Calculated properties

Within DFT (PBEsol), YNp₃H₈ (Pm-3m, cubic) is found to have a Poisson's ratio (Voigt–Reuss–Hill average) of 0.322, a longitudinal sound velocity v_l (polycrystalline) of 3.646 km/s, a shear sound speed (polycrystalline) of 1.870 km/s and a Debye temperature from elastic constants of 276.6 K.
La6NiSn2 (Fm-3m) was studied in DFT (PBEsol), where its Poisson's ratio (Voigt–Reuss–Hill average) equals 0.253, its longitudinal sound velocity v_l (polycrystalline) equals 3.306 km/s, its shear sound speed (polycrystalline) equals 1.901 km/s and its Debye temperature from elastic constants equals 204.0 K.